Simulation summary

Calculations on P-vacancy defect near the interface of a pseudomorphically strained In0.5Ga0.5P epilayer on GaAs(001) (z = 3.5 Å into In0.5Ga0.5P, with z = 0 at interface 1, site surrounded by 2 Ga and 2 In nearest neighbours) with TASK (remark: one site in one model; a metastable level in HSE06; includes a wider rearrangement of the stack; not converged with the cell's size; the same calculation in HSE06 missed its lab check) yield a transition level above valence band of GaAs (-2/-3) of 1.33 eV.